HSE06 hybrid DFT gives Cu2CdSiS4 (space group Pc) a computed direct band gap of 2.543 eV. In the lab, Cu2CdSiS4 (orthorhombic, Pmn21) shows a band gap of 2.45 eV.
r²SCAN+rVV10+SOC predicts that Zr2Ir3Al2 (space group R-3m) (lattice fixed to that of Zr2Ir3In2) has a near-Fermi-level density of states (DOS, window half-width ≈ 0.2 eV) of 0.322 states/eV per atom.
DFT-LDA predicts that diamond (C) (under uniaxial strain of +2.4% in the [111] direction, other dimensions fixed) (remark: without LO-TO splitting) has an ω_max(Γ) of 1310 cm-1. Experimentally, unstrained C (diamond, Fd-3m) has a highest zone-centre phonon of 1332 cm⁻¹ (single crystal, T2g, Raman).
r2SCAN meta-GGA gives RbScO2 (space group P4/nmm) a CBM effective mass of 1.10 m_e.
r2SCAN meta-GGA gives VW2 (space group C2/m) a cell volume per atom of 15.0 Å³ per atom.
r2SCAN meta-GGA gives In2Al5As4P3 (space group R3m) a harmonic mean of the directional hole effective masses of 0.309 m_e.
DFT (PBEsol) gives GaBiS2 (space group P2/c) a theoretical density of 6.419 g/cm^3, an average distance from each atom to its closest neighbor of 2.513 Å, a lattice parameter along the a axis of 8.423 Å, a unit-cell parameter b of 3.537 Å, a length of lattice vector c of 6.125 Å and a lattice angle β of the conventional cell of 103.6 deg.
HSE06 hybrid DFT predicts that Pb3SiO8 (space group Cmmm) has a computed band-gap energy of 0.35 eV.
r2SCAN meta-GGA predicts that AcLu3O6 (space group Cm) (remark: doubtful) has a CBM effective mass of 1.00 m_e.
r²SCAN+D3(BJ) gives CSbO3 (space group R-3m) a CBM effective mass of 0.39 m_e.
MACE-MPA-0 (machine-learned potential) gives CaLaPdAu (space group Amm2) a G_VRH of 20.85 GPa, a modulus of elasticity (Hill average) of 55.49 GPa, a polycrystalline Poisson's ratio ν (Hill average) of 0.330, a longitudinal sound speed in the polycrystalline material of 3.262 km s⁻¹, a speed of sound (shear waves, polycrystal) of 1.642 km s⁻¹ and a Debye characteristic temperature from elastic data of 185.3 K.
HSE06 hybrid DFT predicts that SrCa5Te6 (space group C2/m) (remark: doubtful) has a CBM effective mass of 0.34 m_e.
r2SCAN meta-GGA gives KLuO2 (space group P63/mmc) a static dielectric constant κ of 13.0.
PBEsol+D3(BJ) predicts that In3AlAs2SbP (space group Cm) has a ΔHf of -0.12 eV/atom.
WC gives Lu4S4TeSe (space group C2/m) (remark: doubtful: it includes the strain energy of another functional's geometry) a Lu2S2Se–Lu2S2Te mixing energy (Immm endmembers as reference) of 12.02 meV per atom.
r2SCAN meta-GGA predicts that Ti3CoIr2Al6 (space group Cmmm) (under an applied pressure of 15 GPa) (remark: without LO-TO splitting) has an ω_max(Γ) of 423 cm-1.